DFT results

According to rev-vdW-DF2, nitrogen adatom on CO-precovered ruthenium (0001) (9.8 × 10¹⁴ CO per cm²) (surface cell area 1.02 nm²) has a minimum adsorbate–surface N–Ru distance of 1.91 Å.